Computed values

SCAN gives AgClInP (P-6m2) (under an applied pressure of 4 GPa) a D(E) averaged from about 0.2 eV below to about 0.2 eV above E_F of 0.430 states/eV per atom and a mean Fermi velocity ⟨v_F⟩ of 5.808 10⁵ m/s.
GGA-PBE predicts that ordered Sc0.5Ga0.5N (P4/mmm) (+0.8% [110] uniaxial strain) has a strain energy per atom of 0.546 meV per atom and a uniaxial stress (tension positive) of 2.009 GPa.
GGA-PBE predicts that tellurium-I (+2% biaxial strain parallel to (0001), zero out-of-plane strain) (remark: doubtful: the gap is so narrow that the bands may be inverted) has a direction-averaged hole mass m_h (harmonic mean) of 0.142 m₀. In the lab, unstrained Te (P3121) shows a hole mass of 0.19 m_e (density-of-states).
revPBE gives NbScSn4 (F222) (+1% (010) biaxial strain) a calculated E_g of 0.00 eV.
GGA-PBEsol gives LuNiO4Sc (I4mm) an E_f of -2.52 eV/atom.
HSEsol gives ZnSe (Fm-3m) a calculated E_g of 0.00 eV. Experiment gives ZnSe (F-43m) a band gap of 2.7 eV (bulk).
AM05 predicts that CGe2Sn (R3m) has a mean atomic volume of 19.5 Å³ per atom.
r²SCAN gives Hg6SeTe5 (Cmmm) a D(E) averaged from about 0.4 eV below to about 0.4 eV above E_F of 0.492 states/eV per atom.
GGA-PBEsol predicts that MnNi2P (Fm-3m) has a lowest optical-branch frequency at the BZ center (negative for an imaginary mode) of 149.1 cm-1.
GGA-PBE predicts that BaFe2O8P2 (P-1) (+0.8% [010] uniaxial strain) (remark: doubtful: the cell's symmetry or starting geometry may have kept it from a lower structure) has a mean atomic volume of 12.8 Å³ per atom.
GGA-PBE gives zinc metagermanate (C2/m) an E_f of -1.49 eV/atom.
TPSS predicts that NiCuSn2 (P-6m2) has a D(E) averaged from about 0.2 eV below to about 0.2 eV above E_F of 0.395 states/eV per atom.